First-principles data

GGA-PBEsol run on nickel finished: Debye temperature Θ_D from the average sound velocity = 520.6 K; vs measured: Debye temperature = 375 K (coarse-grained)